| compound | space group | case | functional | remark | result |
|---|---|---|---|---|---|
| PtZrSnSe6 | P312 | on the lattice of HfZrSnSe6 | r²SCAN+rVV10 | - | mean distance to the closest neighbouring atom 2.582 angstrom; average distance from the Pt site to its 6 nearest neighbors 2.542 angstrom |
| hexagonal WO3 | P6/mmm | +3.38% shear strain between [1-100] and [0001] | DFT-HSE06 | - | mean distance to the closest neighbouring atom 1.897 angstrom; d_min(O–first shell) 1.895 angstrom; longest O bond length in the first coordination shell 1.898 angstrom |
| LaIrPd | Imma | (001) in-plane biaxial strain of +4.5%, no out-of-plane cell relaxation | DFT-r2SCAN | - | mean distance to the closest neighbouring atom 2.938 angstrom; d_min(La–first shell) 3.207 angstrom; longest La bond length in the first coordination shell 3.521 angstrom |
| CrPt₄Au₃ | I4/mmm | lattice parameters set to CrPt₄Cu₃ values | DFT-PBEsol | - | mean distance to the closest neighbouring atom 2.613 angstrom; average distance from the Au site to its 12 nearest neighbors 2.678 angstrom |
| FeCuAl | P4/nmm | up-down-up-down spin configuration | DFT-PBEsol | - | mean distance to the closest neighbouring atom 2.473 angstrom |
| Cu₂CdGeS₂Te₂ | Ama2 | (100) in-plane biaxial strain of +2.4%, no out-of-plane cell relaxation | DFT-r2SCAN | - | mean distance to the closest neighbouring atom 2.461 angstrom; d_min(Ge–first shell) 2.354 angstrom; longest Ge bond length in the first coordination shell 2.642 angstrom |
| Bi₄Se₃ | R3̄m | lattice parameters set to Sb₄Se₃ values | r²SCAN+D3(BJ) | - | mean distance to the closest neighbouring atom 2.898 angstrom; mean distance between the Bi site and its first-shell neighbors 2.943 angstrom |
| U2Co3Si | P63/mmc | +3.6% biaxial strain in the (0001) plane, other dimensions held | DFT-PBEsol | - | mean distance to the closest neighbouring atom 2.489 angstrom; d_min(Co–first shell) 2.397 angstrom; longest Co bond length in the first coordination shell 2.932 angstrom |
| BaLaZnNbO₆ | P1 | [001] axis strained by -3%, remaining dimensions unchanged | DFT-PBEsol | - | mean distance to the closest neighbouring atom 2.082 angstrom; d_min(Ba–first shell) 2.588 angstrom; longest Ba bond length in the first coordination shell 3.112 angstrom |
| CeAu₂Si₂ | I4/mmm | lattice parameters set to CeCu₂Si₂ values | DFT-PBEsol | - | mean distance to the closest neighbouring atom 2.444 angstrom; average distance from the Au site to its 4 nearest neighbors 2.425 angstrom |
| Sr₅Pt₄ | C2/m | lattice parameters set to Ca₅Pt₄ values | DFT-r2SCAN | - | mean distance to the closest neighbouring atom 2.828 angstrom; mean distance between the Sr site and its first-shell neighbors 3.075 angstrom |
| As₂Se₃ | - | nanosheet, in-plane strain: -1.2%, biaxial | DFT-r2SCAN | - | mean distance to the closest neighbouring atom 2.461 angstrom; height difference Δz between the highest and lowest atoms 6.060 angstrom; d_min(Se–first shell) 2.411 angstrom; longest Se bond length in the first coordination shell 2.919 angstrom |
| Zr₂NbReS₈ | Imm2 | [001] axis strained by +1.5%, remaining dimensions unchanged | r²SCAN+D3(BJ) | - | mean distance to the closest neighbouring atom 2.474 angstrom; d_min(Nb–first shell) 2.504 angstrom; longest Nb bond length in the first coordination shell 2.513 angstrom |
| Zr5Te4 | I4/m | +1.6% biaxial strain in the (001) plane, other dimensions held | DFT-r2SCAN | - | mean distance to the closest neighbouring atom 2.963 angstrom; d_min(Te–first shell) 2.944 angstrom; longest Te bond length in the first coordination shell 3.113 angstrom |
| FePt₃Ni₁₂ | P4/mmm | lattice parameters set to FeCo₃Ni₁₂ values | DFT-PBEsol | - | mean distance to the closest neighbouring atom 2.422 angstrom; average distance from the Pt site to its 12 nearest neighbors 2.471 angstrom |
| Mg₂HfPb | P4/mmm | shear strain of +2.25% between the [100] and [001] directions | DFT-r2SCAN | - | mean distance to the closest neighbouring atom 3.106 angstrom; d_min(Mg–first shell) 3.106 angstrom; longest Mg bond length in the first coordination shell 3.179 angstrom |
| C₁₄H₁₂Cl₆Si₂ | P1̄ | (001) in-plane biaxial strain of +1.5%, no out-of-plane cell relaxation | HSE06+D3 | - | mean distance to the closest neighbouring atom 1.319 angstrom; d_min(C–first shell) 1.082 angstrom; longest C bond length in the first coordination shell 1.512 angstrom |
| ZnY | Pm3̄m | lattice parameters set to MgY values | DFT-PBEsol | - | mean distance to the closest neighbouring atom 3.254 angstrom; average distance from the Zn site to its 8 nearest neighbors 3.254 angstrom |
| Ti2Cu3 | Cmcm | +1.5% shear strain between [001] and [100] | DFT-r2SCAN | - | mean distance to the closest neighbouring atom 2.569 angstrom; d_min(Cu–first shell) 2.536 angstrom; longest Cu bond length in the first coordination shell 2.835 angstrom |
| YScSe₂O₆F₂ | Pm | (010) in-plane biaxial strain of +1.6%, no out-of-plane cell relaxation | DFT-r2SCAN | - | mean distance to the closest neighbouring atom 1.853 angstrom; d_min(Y–first shell) 2.156 angstrom; longest Y bond length in the first coordination shell 2.379 angstrom |
| CoPt₂Ni₅ | I4/mmm | [001] axis strained by +1.5%, remaining dimensions unchanged | DFT-PBEsol | - | mean distance to the closest neighbouring atom 2.490 angstrom; d_min(Pt–first shell) 2.614 angstrom; longest Pt bond length in the first coordination shell 2.645 angstrom |
| AgInSe2 | R-3m | -1% uniaxial strain along [11-20] | DFT-r2SCAN | doubtful: the cell may not be fully relaxed | mean distance to the closest neighbouring atom 2.797 angstrom; d_min(In–first shell) 2.776 angstrom; longest In bond length in the first coordination shell 2.794 angstrom |
| LuSe5 | Cmcm | on the lattice of ScSe5 | r²SCAN+D3(BJ) | - | mean distance to the closest neighbouring atom 2.542 angstrom; average distance from the Lu site to its 8 nearest neighbors 2.811 angstrom |
| Sr₃Fe₃Si₂SbO₁₄ | P321 | magnetic ordering: UUD | DFT-PBEsol | - | mean distance to the closest neighbouring atom 1.852 angstrom |
| Lu3SiN | Cmcm | on the lattice of Y3SiN | DFT-PBEsol | - | mean distance to the closest neighbouring atom 2.508 angstrom; average distance from the Lu site to its 2 nearest neighbors 2.406 angstrom |
| Cu₃AuSn₆ | R3̄m | lattice parameters set to Pd₃AuSn₆ values | DFT-r2SCAN | - | mean distance to the closest neighbouring atom 2.755 angstrom; average distance from the Cu site to its 8 nearest neighbors 2.790 angstrom |
| ZnGaAlS4 | I-4 | +2.4% biaxial strain in the (001) plane, other dimensions held | DFT-r2SCAN | - | mean distance to the closest neighbouring atom 2.295 angstrom; d_min(Zn–first shell) 2.372 angstrom; longest Zn bond length in the first coordination shell 2.372 angstrom |
| Zr2CdN | Cmcm | on the lattice of Zr2ZnN | DFT-r2SCAN | - | mean distance to the closest neighbouring atom 2.335 angstrom; average distance from the Cd site to its 2 nearest neighbors 2.666 angstrom |
| ScTiAg₄ | P4/mmm | lattice parameters set to ScTiCu₄ values | DFT-PBEsol | - | mean distance to the closest neighbouring atom 2.626 angstrom; mean distance between the Ag site and its first-shell neighbors 2.737 angstrom |
| Mo₂S₂SeTe | P3m1 | (0001) in-plane biaxial strain of -3%, no out-of-plane cell relaxation | r²SCAN+D3(BJ) | - | mean distance to the closest neighbouring atom 2.460 angstrom; d_min(Te–first shell) 2.691 angstrom; longest Te bond length in the first coordination shell 2.691 angstrom |
| ordered Fe₃Sn₀.₅Ge₀.₅ | P4/mmm | lattice parameters set to Fe₆GaGe values | DFT-r2SCAN | - | mean distance to the closest neighbouring atom 2.538 angstrom; average distance from the Sn site to its 12 nearest neighbors 2.618 angstrom |
| TaAlGe | I4mm | lattice parameters set to WAlGe values | DFT-r2SCAN | - | mean distance to the closest neighbouring atom 2.687 angstrom; average distance from the Ta site to its 14 nearest neighbors 2.883 angstrom |